Simulation summary

r²SCAN + one-dimensional multiphonon theory with HSE06 coupling predicts that a pair made of an O vacancy and a Ga substitutional on Zn (V$_{O}$–Ga$_{Zn}$) in zinc(II) oxide (net spin 0 μB at charge +3 and 1 μB at charge +2, in a metastable form at charge +3) (remark: one charge is never the lowest (negative U); the pair isn't bound at some charges; from an extrapolated curve; near or past the s-wave limit, so it only shows fast capture; such values missed their lab check badly, and real capture can be far faster) has a direct multiphonon capture cross-section at 300 K (electron capture at charge +3) of 1.7e-11 cm². r²SCAN + one-dimensional multiphonon theory with HSE06 coupling gives a P substitutional on Si (P$_{Si}$) in sinoite (disilicon dinitride oxide) (net spin 1 μB at charge -2 and 0 μB at charge -3, in a metastable form at charge -2) (remark: it has rearranged away from the named sites; one charge is never the lowest (negative U); other routes probably dominate; the repulsion is overstated; such values missed their lab check badly, and real capture can be far faster) a direct multiphonon capture cross-section at 300 K (electron capture at charge -2) of 1.4e-23 cm². r²SCAN + one-dimensional multiphonon theory with HSE06 coupling gives a pair made of a Si interstitial and a substitutional Al atom (Si$_{i}$–Al$_{Si}$) in silicon (net spin 1 μB at charge +2 and 0 μB at charge +1) (remark: it has rearranged away from the named sites; one charge would lose its carrier to a band; other routes probably dominate; such values missed their lab check badly, and real capture can be far faster) a direct multiphonon capture cross-section at 300 K (hole capture at charge +1) of 2.1e-22 cm². r²SCAN + one-dimensional multiphonon theory with HSE06 coupling gives C on O's site in HfZrO4 (Pc) (on the O site with 2 Hf + 2 Zr neighbours at a mean 2.19 Å, and after taking an electron on the O site with 2 Hf + 2 Zr neighbours at a mean 2.19 Å, net spin 0 μB at charge +4 and 1 μB at charge +3, in a metastable form at charge +3) (remark: it has rearranged away from the named sites; the carrier changes its orbital on the way; from an extrapolated curve; near or past the s-wave limit, so it only shows fast capture; such values missed their lab check badly, and real capture can be far faster) a direct multiphonon capture cross-section at 300 K (electron capture at charge +4) of 1.5e-12 cm². HSE06 + one-dimensional multiphonon theory predicts that Y on Al's site next to a vacancy of O in α-Al2O3 (R-3c) (net spin 1 μB at charge -1 and 0 μB at charge -2) (remark: the spin is unsure; such values missed their lab check badly, and real capture can be far faster) has a direct multiphonon capture cross-section at 300 K (electron capture at charge -1) of 1.1e-20 cm², a direct multiphonon capture cross-section at 150 K (electron capture at charge -1) of 9e-22 cm², a direct multiphonon capture cross-section at 450 K (electron capture at charge -1) of 4.9e-20 cm², a direct multiphonon capture coefficient at 300 K (electron capture at charge -1) of 2e-13 cm³/s and an activation energy of the capture cross-section near 300 K (electron capture at charge -1) of 0.10 eV. r²SCAN + one-dimensional multiphonon theory with HSE06 coupling predicts that a pair made of a Si vacancy and a Sn substitutional on Si (V$_{Si}$–Sn$_{Si}$) in low quartz (silicon dioxide) (net spin 1 μB at charge -1 and 0 μB at charge -2, in a metastable form at charge -2) (remark: the same atoms are lower as another defect; it has rearranged away from the named sites; one vibration describes it poorly; other routes probably dominate; such values missed their lab check badly, and real capture can be far faster) has a direct multiphonon capture cross-section at 300 K (hole capture at charge -2) of 8.7e-22 cm². HISS + one-dimensional multiphonon theory with HSE06 coupling predicts that a pair made of an O vacancy and a Mg substitutional on In (V$_{O}$–Mg$_{In}$) in bixbyite indium sesquioxide (Ia$\bar{3}$) (on the In site with 6 O neighbours at a mean 2.19 Å, net spin 1 μB at charge +2 and 0 μB at charge +1, in a metastable form at charge +1) (remark: the host also self-traps holes; from an extrapolated curve; the repulsion is overstated; such values missed their lab check badly, and real capture can be far faster) has a direct multiphonon capture cross-section at 300 K (hole capture at charge +1) of 2.3e-21 cm². HISS + one-dimensional multiphonon theory with HSE06 coupling predicts that La on Zr's site in monoclinic ZrO2 (P21/c) (net spin 1 μB at charge 0 and 0 μB at charge -1) (remark: the same atoms are lower as another defect; the host also self-traps holes; near or past the s-wave limit, so it only shows fast capture; such values missed their lab check badly, and real capture can be far faster) has a direct multiphonon capture cross-section at 300 K (hole capture at charge -1) of 1.1e-13 cm².